Calculated properties

According to r2SCAN, Sc at the symmetric Σ3 (111)[1-10] tilt GB in body-centered cubic Mo (substituting for Mo, 2.91 solute atoms per nm²) has a nearest-neighbour Sc–Mo spacing (minimum) of 2.89 Å, a net atomic charge of the Sc solute from Bader analysis of 1.46 e and a change in grain boundary normal expansion with respect to the clean boundary of 0.16 Å.